Calculated properties

WMo2S5Te [P3m1], +0.5% biaxial strain in the (0001) plane
functional: HSE06+D3(BJ)
average volume per atom: 17.6 Å^3/atom

monoclinic strontium gallate [C2], lattice parameters set to SrAl₂O₄ values
functional: r²SCAN+D3(BJ)
orientationally averaged electronic relative permittivity εr,∞: 3.212
orientationally averaged refractive index in the long-wavelength limit: 1.792

trigonal Zn₇BeS₅Se₃ [P3m1]
functional: r²SCAN+rVV10
average volume per atom: 19.8 Å^3/atom

tetragonal ordered SrSi₀.₅Ge₀.₅N₂ [I-4]
functional: HSE06
theoretical energy band gap: 4.75 eV

monoclinic CdAgICl₂ [Cm]
functional: PBEsol
average distance from Cl to its 3 nearest neighbors: 2.642 angstrom
average distance from I to its 3 nearest neighbors: 2.844 angstrom

monoclinic ordered HgSe₀.₂₅S₀.₅Te₀.₂₅ [Pm]
functional: r²SCAN+D3(BJ)-ATM
mixing energy relative to Hg₄S₃Te and Hg₄Se₃Te in the Amm2 structure: 4.274 meV/atom

ScGaZnO4 [R3m], +1.5% biaxial strain in the (0001) plane, other dimensions held
functional: SevenNet-0+D3(BJ) (machine-learned potential)
E(ε) − E(0): 5.873 meV/atom
average in-plane stress (tensile positive): 5.292 GPa

tetragonal In₂CdSiN₄ [I-42m]
functional: PBEsol
incompressibility: 158 GPa

tetragonal ordered CdSe₀.₅Te₀.₅ [I-42d]
functional: PET-OMat-S+D3(BJ) (machine-learned potential)
formation energy: -0.45 eV/atom

monoclinic WMo₂Cr₃B₆ [C2]
functional: r²SCAN
remark: without LO-TO splitting
top zone-centre optical mode: 792 cm-1

tetragonal ordered Ta₀.₅Nb₀.₅Co₂Al₃ [I4/mmm]
functional: LDA
formation energy: -0.55 eV/atom

rhombohedral Ta₂AgLiS₆ [R3]
functional: r²SCAN
remark: without LO-TO splitting
top zone-centre optical mode: 462 cm-1

orthorhombic magnesium orthostannate [Pbam], lattice parameters set to Cd₂SnO₄ values
functional: DD-r²SCANH
theoretical energy band gap: 5.01 eV

monoclinic palladium diphosphide [C2/c]
functional: PBEsol
remark: without LO-TO splitting
top zone-centre optical mode: 458 cm-1

InGaY4N6 [Cm]
functional: PBEsol
incompressibility: 132 GPa

tetragonal GaCu₂Si [P4/mmm], lattice parameters set to Ni₂GaSi values
functional: HSE06
N(E) within ~0.2 eV of EF: 0.305 states/eV per atom

ilmenite-type zinc metagermanate [R-3], +3% (11-20) biaxial strain
functional: r²SCAN
remark: doubtful: a label or description may not fit the structure that was computed
c-axis lattice parameter: 14.24 angstrom
theoretical density: 6.032 g/cm3
experiment: ZnGeO3 (ilmenite type, high-pressure phase, R-3): a = 4.957, c = 13.86 Å

BiAsSe2Te [P21/m], at 3 GPa
functional: HSE06+D3(BJ)
theoretical energy band gap: 0.36 eV

Sr2AlNbO6 [Fm-3m], -1% biaxial strain in the (110) plane
functional: LDA
theoretical energy band gap: 3.01 eV

tetragonal copper indium diselenide [P-4m2]
functional: PET-OMAD-S (machine-learned potential)
incompressibility: 60 GPa
experiment: CuInSe2 (I-42d): bulk modulus 75 GPa

trigonal PbSWO₆ [P3]
functional: rMS-RPBEl
direction-averaged hole mass mh (harmonic mean): 2.924 m₀

rhombohedral LuCaS₂ [R-3m]
functional: LDA
formation energy: -2.23 eV/atom

In2AlGaS4 [P1]
functional: r²SCAN
direction-averaged hole mass mh (harmonic mean): 0.371 m₀

rhombohedral Mo₄TaNb₂ [R3m]
functional: PBEsol
lowest optical-branch frequency at the BZ center (negative for an imaginary mode): 147.1 cm-1
phonon resistivity ρph perpendicular to c at T = 300 K: 5.557 uOhm cm
phonon-limited resistivity along the c axis at 300 K: 6.333 uOhm cm
EPC constant λ: 0.251
electron mean free path (EMFP) at 300 K: 15.70 nm

orthorhombic K₃FrBr₄ [Cmmm], lattice parameters set to FrRb₃Br₄ values
functional: r²SCAN
lowest optical-branch frequency at the BZ center (negative for an imaginary mode): 32.03 cm-1

hexagonal Pd₂Si₃ [P6₃/mmc]
functional: rev-vdW-DF2
average volume per atom: 16.2 Å^3/atom

monoclinic CdCa₃BaTe₅ [Cm]
functional: AM05
direction-averaged hole mass mh (harmonic mean): 0.353 m₀

LaMg2Ag4 [I4/mmm]
functional: PBEsol
lowest optical-branch frequency at the BZ center (negative for an imaginary mode): 72.82 cm-1
phonon resistivity ρph perpendicular to c at T = 300 K: 18.93 uOhm cm
phonon-limited resistivity along the c axis at 300 K: 16.20 uOhm cm
EPC constant λ: 0.399
electron mean free path (EMFP) at 300 K: 7.831 nm

KAgSbCl6 [C2], on the lattice of KAgBiCl6
functional: PET-MAD-S 1.6 (machine-learned potential)
remark: without LO-TO splitting
top zone-centre optical mode: 250 cm-1

PtNiCuAl3 [P3m1], +2.4% uniaxial strain along [1-100], other dimensions held
functional: r²SCAN+rVV10
N(E) within ~0.2 eV of EF: 0.239 states/eV per atom
uniaxial normal stress (compression negative): 6.305 GPa

cubic SnGaCu [F-43m]
functional: LDA
N(E) within ~0.2 eV of EF: 0.345 states/eV per atom
⟨vF⟩: 11.54 10⁵ m/s

monoclinic PbTl₂HgBr₄ [C2/m], biaxially strained by -2.25% in the (010) plane, cell otherwise fixed
functional: r²SCAN
average distance from each atom to its closest neighbor: 3.102 angstrom
min. Tl–1NN distance: 3.194 angstrom
longest Tl bond length in the first coordination shell: 3.441 angstrom